Crystal; Space group; Theory; Remark; Result; measured
MgSiO3; Ibam; DFT (r2SCAN); -; calculated band gap 5.0 eV; MgSiO3 (enstatite, Pbca): band gap 8.8 eV (300 K, normal-incidence specular reflectance)
L12 PtPd₃; Pm3̄m; SCAN; doubtful; mean Fermi velocity 2.680 10⁵ m/s; -